Zr2CN in R-3m by r²SCAN, from the optical spectrum -> plasma frequency ω_p of the free electrons 6.55 eV
MnFeAl2 in Pmmm by r²SCAN, from the optical spectrum -> plasma frequency ω_p of the free electrons 3.31 eV
Ge4Mo3N9 in Pm by r²SCAN, from the optical spectrum -> plasma frequency ω_p of the free electrons 1.54 eV
Mg6AgZn3 in P63mc by r²SCAN, from the optical spectrum -> plasma frequency ω_p of the free electrons 4.99 eV
TiPd3Pt4 in I4/mmm by r²SCAN, from the optical spectrum -> plasma frequency ω_p of the free electrons 4.19 eV
AlW6O15F6 in R-3 by r²SCAN, from the optical spectrum -> plasma frequency ω_p of the free electrons 3.09 eV
Ti2NbRe in Fm-3m by r²SCAN, from the optical spectrum -> plasma frequency ω_p of the free electrons 5.33 eV
Pt3S4 in Fmmm by r²SCAN+rVV10, from the optical spectrum -> plasma frequency ω_p of the free electrons 1.68 eV
Sr3NdO4 in Pm-3m by r²SCAN+rVV10, from the optical spectrum -> plasma frequency ω_p of the free electrons 3.90 eV
Mg4ZrN3 in R-3m by r²SCAN, from the optical spectrum -> plasma frequency ω_p of the free electrons 3.55 eV
Mo2C8O2NCl4 in Amm2, wavelength: 633, thickness: 10 by PBEsol, from the optical spectrum -> plasma frequency ω_p of the free electrons 3.32 eV
SrPtBi in F-43m by r²SCAN, from the optical spectrum -> plasma frequency ω_p of the free electrons 3.88 eV
Tm3As2S3 in I4/mmm, wavelength: 1064, thickness: 10 by r²SCAN, from the optical spectrum -> plasma frequency ω_p of the free electrons 5.30 eV
Rb11Ag3O5 in R3m by r²SCAN+rVV10, from the optical spectrum -> plasma frequency ω_p of the free electrons 2.54 eV
SrHf2N3 in Immm by r²SCAN, from the optical spectrum -> plasma frequency ω_p of the free electrons 4.97 eV
MgTi2O4 in R3m, wavelength: 555, thickness: 200 by r²SCAN, from the optical spectrum -> plasma frequency ω_p of the free electrons 0.93 eV